DFT results

Compound; Case; Theory; Remark; Result
a-InGaZnO4 obtained at a quenching rate of 270 K ps⁻¹; O atom (bonded to 2 In and 1 Ga at 1.84 to 2.19 Å), quenched sample no. 3, free of defects; r2SCAN; "such values missed their lab check; a learned potential made the glass"; "quadrupole coupling C_Q of ¹⁷O 4.14 MHz; field-gradient asymmetry η 0.36"
amorphous In-Ga oxide (In:Ga = 2:1); "O atom (bonded to 4 In; 2.76 Å from the defect) at an O vacancy holding one H (charge +1; as H on metal; the missing O was bonded to 2 In and 1 Ga; nearest metals In at 1.9 Å, In at 2.1 Å, Ga at 2.6 Å, Ga at 3.1 Å and Ga at 3.3 Å)"; r2SCAN; "such values missed their lab check; a learned potential made the glass"; "quadrupole coupling C_Q of ¹⁷O -1.83 MHz; field-gradient asymmetry η 0.68"
amorphous 2:1:2 indium-gallium-zinc oxide; O atom (bonded to 3 In and 1 Zn at 1.89 to 2.29 Å), quenched sample no. 1, free of defects; LAK on r2SCAN geometries; "such values missed their lab check; a learned potential made the glass; the sign means little, as η is near 1"; quadrupole coupling C_Q of ¹⁷O -1.28 MHz
amorphous 5:1:6 indium-gallium-zinc oxide; "O atom (bonded to 2 In and 1 Zn; 2.03 Å from the defect) at interstitial H (charge -1; as a hydroxyl; nearest metals Zn at 2.4 Å, Ga at 2.5 Å, Zn at 2.6 Å, In at 2.8 Å and In at 3.0 Å)"; r2SCAN; "such values missed their lab check; a learned potential made the glass; it may ionize in a larger cell; metals trap two of the electrons, and in HSE06 such forms are almost never as stable as charge +1"; "quadrupole coupling C_Q of ¹⁷O 4.02 MHz; field-gradient asymmetry η 0.48"
amorphous 4:2:3 indium-gallium-zinc oxide; "O atom (bonded to 2 In and 2 Zn; 3.91 Å from the defect) at interstitial H (charge -1; as H on metal; nearest metals In at 1.9 Å, In at 1.9 Å, Ga at 2.8 Å, Ga at 2.9 Å and In at 3.2 Å)"; LAK on r2SCAN geometries; "such values missed their lab check; a learned potential made the glass; usually not the lowest form at this charge"; quadrupole coupling C_Q of ¹⁷O -0.93 MHz
amorphous In-Ga-Zn oxide (In:Ga:Zn = 10:1:1); "O atom (bonded to 3 In and 1 Zn; 2.90 Å from the defect) at interstitial H (charge +1; as a hydroxyl; nearest metals Zn at 2.2 Å, In at 2.6 Å, In at 2.7 Å, In at 2.8 Å and In at 2.9 Å)"; r2SCAN; "such values missed their lab check; a learned potential made the glass; the sign means little, as η is near 1"; "quadrupole coupling C_Q of ¹⁷O -0.86 MHz; field-gradient asymmetry η 0.93"
amorphous 1:3:2 indium-gallium-zinc oxide; "O atom (of a hydroxyl; neighbours Zn at 2.04 Å (which has 4 O), In at 2.13 Å (5 O), Zn at 2.36 Å (5 O); H at 0.971 Å; 0.97 Å from the defect) at interstitial H (charge +1; as a hydroxyl; nearest metals Zn at 2.4 Å, Zn at 2.5 Å, In at 2.6 Å, Zn at 2.7 Å and Zn at 3.0 Å)"; LAK on r2SCAN geometries; "such values missed their lab check; a learned potential made the glass"; "quadrupole coupling C_Q of ¹⁷O -6.27 MHz; field-gradient asymmetry η 0.69"